As2 Pb1 Si1 in I4̄2d, no. 122 / DFT (PBEsol) / ΔE_f: 0.0 eV per atom
K3 Rh3 Se5 Te1 in Cm, no. 8 / HSE06 hybrid DFT / ΔE_f: -0.9 eV per atom
Al3 Co2 Ni1 in C2/m, no. 12 / r²SCAN+rVV10 / ΔE_f: -0.4 eV per atom
TaNbPt in Fmmm / TM (remark: doubtful: it includes the strain energy of another functional's geometry) / ΔE_f: -0.4 eV per atom